Calculated properties

near-interface V_O in a HfO2/SiO2/Si(001) heterostructure, 4.6 Å into the amorphous HfO2 from interface 3, the second interface of SiO2 with HfO2, at a site bonded to 3 Hf, Fermi level at the VBM of Si, against O2 molecules
functional: r²SCAN
remark: one site in one model; includes a wider rearrangement of the stack; not converged with the cell's size; a lower structure may be missing; not checked against measurements
formation energy (charge +2): 5.65 eV

CH2CH2OH adsorbed on O-precovered Ru(0001) with 9.8 O atoms per nm², 1.02 nm² cell
functional: r2SCAN+rVV10//rev-vdW-DF2
remark: the same calculation in rev-vdW-DF2 missed its lab check on clean surfaces
formation energy (against CH4(g), H2O(g) and H2(g)): 1.30 eV
change in adsorption energy from the clean surface (positive if weaker): 0.13 eV

CH3O adsorbed on Ir(211) precovered with 1.6 hfac per nm², 1.82 nm² cell, hfac: hexafluoroacetylacetonate
functional: r2SCAN+rVV10//rev-vdW-DF2
remark: the same calculation in rev-vdW-DF2 missed its lab check on clean surfaces
formation energy (against CH4(g), H2O(g) and H2(g)): 0.02 eV

CCCH2CHCHCHCHCH ring adsorbed on Rh(100)
functional: RPBE//rev-vdW-DF2
remark: the same calculation in rev-vdW-DF2 missed its lab check
formation energy (against CH4(g) and H2(g)): 9.97 eV